With r2SCAN+rVV10, we obtain for tBuOH adsorbed on bare Cu(111) (molecular adsorption, coverage 1.14 nm⁻²) a shortest bond from adsorbate O to surface Cu of 2.17 Å and a largest change in C-O bond length on adsorption of 0.028 Å.